First-principles data

r²SCAN predicts that intermetallic MgPt₃Cu₂ (Cmmm) has a net moment of 0.00 μB/atom.
r²SCAN gives Heusler TiMnCo₂ (Fm3̄m) a net moment of 1.25 μB/atom.
r²SCAN predicts that LuB2C2 (Pbam) has a net moment of 0.00 μB/atom.
r²SCAN gives tungsten iron silicide (W₂Fe₃Si) (P6₃/mmc) a net moment of 1.22 μB/atom.
r²SCAN predicts that intermetallic Pd₂AuAl (P4/mmm) has a net moment of 0.00 μB/atom.
r²SCAN predicts that vanadium sulfide (V₅S₈) (P6₃/mmc) (remark: the magnetic order is undecided) has a net moment of 0.21 μB/atom.
r²SCAN predicts that cadmium gallium oxide (Cd₁₀Ga₃O₁₆) (R3̄m) (remark: the magnetic order is undecided) has a net moment of 0.10 μB/atom.
r²SCAN predicts that Mg4CuZn4AlSi10P20 (I-4) has a net moment of 0.00 μB/atom.